DFT results

[r²SCAN+D3(BJ)] GaS in P-6m2, +3% biaxial strain in the (0001) plane: energy relative to the unstrained cell = 16.86 meV/atom, mean in-plane stress, positive in tension = 4.031 GPa
[DFT-LDA] germanium selenide, sheet, uniaxial strain of +1.5% parallel to the shortest primitive vector: energy relative to the unstrained cell = 1.219 meV/atom, uniaxial stress, positive in tension = 0.686 N/m
[DFT (PBE)] Hg4S3Te in I-42m, (001) in-plane biaxial strain of +2.4%, no out-of-plane cell relaxation: energy relative to the unstrained cell = 10.09 meV/atom, mean in-plane stress, positive in tension = 2.139 GPa
[MACE-MPA-0 (machine-learned potential)] tritungsten carbide in Pnma, (010) in-plane biaxial strain of -2.4%, no out-of-plane cell relaxation: energy relative to the unstrained cell = 35.74 meV/atom, mean in-plane stress, positive in tension = -19.33 GPa
[DFT (PBEsol)] Ga4PN3 in P-43m, -2% (111) biaxial strain: energy relative to the unstrained cell = 11.42 meV/atom, mean in-plane stress, positive in tension = -6.993 GPa
[PET-MAD-S 1.6+D3(BJ) (machine-learned potential)] ZrSnS4, sheet, uniaxial strain of +0.75% in the sheet plane, transverse to the shortest primitive vector: energy relative to the unstrained cell = 0.355 meV/atom, uniaxial stress, positive in tension = 0.416 N/m
[rev-vdW-DF2] Sn2AsBr in Pmn21, -1% (010) biaxial strain: energy relative to the unstrained cell = 1.074 meV/atom, mean in-plane stress, positive in tension = -0.554 GPa
[SevenNet-0 (machine-learned potential)] InGaS3 in R3c, under +1.5% shear between [11-20] and [1-100]: energy relative to the unstrained cell = -0.417 meV/atom, shear stress = 0.014 GPa
[PET-OMat-S (machine-learned potential)] rock salt hafnium nitride, -1.6% (001) biaxial strain: energy relative to the unstrained cell = 11.49 meV/atom, mean in-plane stress, positive in tension = -10.33 GPa
[SevenNet-l3i5 (machine-learned potential)] WSiC2 in Pm, uniaxially strained by +1.5% along [010]: energy relative to the unstrained cell = 1.920 meV/atom, uniaxial stress, positive in tension = 3.465 GPa
[DFT (PBEsol)] Ga8PAs6Sb in Pmm2, +1% (001) biaxial strain: energy relative to the unstrained cell = 1.448 meV/atom, mean in-plane stress, positive in tension = 1.082 GPa
[DFT (PBEsol)] theta-Al2O3 in C2/m, +1% biaxial strain in the (001) plane: energy relative to the unstrained cell = 2.081 meV/atom, mean in-plane stress, positive in tension = 3.858 GPa